Calculated properties

Formula  Space group  System  Method  Remark  Highest phonon wavenumber at q = 0 (without LO–TO splitting) [1/cm]
TiTaRhAl  P4mm  -  DFT-r2SCAN  without LO-TO splitting  307
Mg3Sb2  P-3m1  -  DFT-PBEsol  without LO-TO splitting  246
PtCuAl3  P3m1  -  DFT-r2SCAN  without LO-TO splitting  377
Mo2CSi  P-6m2  -  DFT-r2SCAN  without LO-TO splitting  595
ScInN2  P4/mmm  -  PET-OMat-S (machine-learned potential)  without LO-TO splitting  499
rock-salt HfC  Fm-3m  +3% uniaxial strain along [001]  PET-OMAD-S (machine-learned potential)  without LO-TO splitting  413
Ti2CuGa  I4/mmm  -  DFT-PBEsol  without LO-TO splitting  291
Zr2Ag  I4/mmm  +1.5% biaxial strain in the (001) plane  PET-OMat-S (machine-learned potential)  without LO-TO splitting  197